First-principles data

HSE06 on r2SCAN geometries predicts that an O atom (bonded to 1 In, 1 Ga and 2 Zn; 3.70 Å from the defect) at interstitial H (charge -1; as H on metal; nearest metals Ga at 1.6 Å, Zn at 1.7 Å, Ga at 3.1 Å, Ga at 3.1 Å and Ga at 3.1 Å) in amorphous InGaZnO4 of low density (5.53 g/cm³) (remark: such values missed their lab check; a learned potential made the glass; usually not the lowest form at this charge) has a quadrupole coupling C_Q of ¹⁷O of 2.38 MHz.